First-principles data

Compound, Space group, Case, Functional, Remark, Result
single Cu atom on freestanding monolayer h-BN with one N vacancy, -, -, r²SCAN+rVV10, not checked against measurements; leaving the opening costs more, barrier to pass through the sheet from where it lands (from above) 2.18 eV; barrier to pass through the sheet from where it lands (from below) 2.18 eV
low-density amorphous InGaZnO4 (5.53 g/cm³), -, "O atom (bonded to 2 Ga and 1 Zn; 2.84 Å from the defect) at an O vacancy (charge +2; the missing O was bonded to 2 In and 1 Ga; nearest metals In at 2.1 Å, In at 2.5 Å, Ga at 2.6 Å, Ga at 3.2 Å and Zn at 3.6 Å)", HSE06 on r²SCAN geometries, such values missed their lab check; a learned potential made the glass; includes a lasting rearrangement of the glass, quadrupole coupling C_Q of ¹⁷O 4.01 MHz
amorphous phase of In-Ga-Zn-O with 1:2:1 cation stoichiometry, -, "O atom (bonded to 2 In and 1 Ga; 2.92 Å from the defect) at an O vacancy holding one H (charge +1; as H on metal; the missing O was bonded to 1 In, 2 Ga and 1 Zn; nearest metals Ga at 1.8 Å, Ga at 2.1 Å, In at 2.2 Å, Zn at 2.4 Å and Zn at 3.6 Å)", HSE06 on r²SCAN geometries, such values missed their lab check; a learned potential made the glass, quadrupole coupling C_Q of ¹⁷O 4.42 MHz
Pd3Pb2As, "Cmc21, No. 36", "r2SCAN structure, axes c < b < a", DFT-PBEsol, -, mean Fermi velocity 5.87 ×10⁵ m/s
monoclinic hafnia, -, "F at an interstitial site (F_{i}), net spin 1 μB at charge 0 and 0 μB at charge -1, in a metastable form at charge 0", DFT-HSE06, -, mass-weighted displacement ΔQ between the charge states (0/-1) 3.45 amu^½ Å; largest displacement of an atom between the charge states (0/-1) 0.26 Å
gallium(III) nitride, "P63mc, No. 186", "Sn_Ga at the ESF on the (0001) plane, charge +1", HSE06 on r²SCAN geometries, not checked against measurements, "segregation energy (on the site nearest the fault plane, negative if bound, from the side of the polar fault on which the guest's energy is lower) 0.104 eV; segregation energy (on the lowest site near the fault, negative if bound, from the side of the polar fault on which the guest's energy is lower) 0.005 eV"
PtO2 adsorbed on Pt(111), -, -, detailed balance with unit sticking on r²SCAN+rVV10//rev-vdW-DF2, the same calculation in rev-vdW-DF2 missed its lab check on binding energies, log10 of the desorption rate constant in s⁻¹ (200 °C) -21.1; log10 of the desorption rate constant in s⁻¹ (300 °C) -14.4; log10 of the desorption rate constant in s⁻¹ (400 °C) -9.8
gas-phase dissociation HfCp(OMe)2 → Hf(OMe)2 + Cp, -, -, PBE0-D3(BJ)//ωB97X-D3(BJ), not checked against measurements, bond dissociation energy at 0 K 4.25 eV